DFT results

* the aqueous cleavage of the Si-H bond of Si(OSiH3)(SiH3)2-H (a cluster model of silicon's native oxide) by OH⁻ with N(CH3)4⁺, 3 further explicit waters, etchant at 1 mol/L, its parts already together, associative path: PBE0-D3(BJ)/SMD//B3LYP-D4 (remark: this method missed its lab check; the change with temperature is unreliable; rough, as its top isn't a saddle) lg(k/s⁻¹) per bond from Eyring theory at 80 °C and c(preassociated etchant) = 1 mol/L 5.9
* OH⁻-mediated Si–O bond scission in the SiO2 model cluster SiF3-OSiH3 in water, 6 further explicit waters, etchant at 1 mol/L, associative path: PBE0-D3(BJ)/SMD//B3LYP-D4 (remark: this method missed its lab check; the change with temperature is unreliable) log10 of the pseudo-first-order Eyring rate constant per bond in s⁻¹ at 80 °C and 1 mol/L etchant 4.9
* breaking of the Si-H bond of Si(OH)3-H by OH⁻ ions accompanied by N(CH3)4⁺ in aqueous solution, 3 further explicit waters, etchant at 1 mol/L, its parts already together, associative path: ωB97M-V/C-PCM//B3LYP-D4 (remark: this method missed its lab check; the change with temperature is unreliable; B3LYP-D4 and ωB97M-V disagree, so the saddle may be misplaced) lg(k/s⁻¹) per bond from Eyring theory at 80 °C and c(preassociated etchant) = 1 mol/L 5.2
* reaction of Si(NH2)F2-N(SiH3)2 (Si3N4 cluster model) with two HF in water to break the Si–N bond, 3 further explicit waters, etchant at 1 mol/L, its parts already together, associative path: PBE0-D3(BJ)/SMD//B3LYP-D4 (remark: this method missed its lab check; the change with temperature is unreliable; rough, as its top isn't a saddle; ωB97M-V's Si-N barriers are far below those from measured etch rates) lg(k/s⁻¹) per bond from Eyring theory at 80 °C and c(preassociated etchant) = 1 mol/L 5.7